According to r2SCAN with a full core hole, an O atom (neighbours Ga at 1.85 Å (which has 4 O), Ga at 1.95 Å (5 O), Ga at 1.96 Å (4 O)) in a-InGaZnO (In:Ga:Zn = 2:3:1) (no defects, quench #3, broadening = 1 eV, energy calibrated to expt. ZnO peak) (remark: such values missed their lab check; a learned potential made the glass) has an onset of the O K-edge absorption (where the cross-section reaches 0.25 Mb) of 532.18 eV, a centroid of the O K-edge absorption (over 528 to 548 eV) of 538.88 eV, a peak energy of the O K-edge absorption (1st of 3 peaks) of 534.4 eV, a peak energy of the O K-edge absorption (2nd of 3 peaks) of 538.5 eV and a peak energy of the O K-edge absorption (3rd of 3 peaks) of 541.4 eV.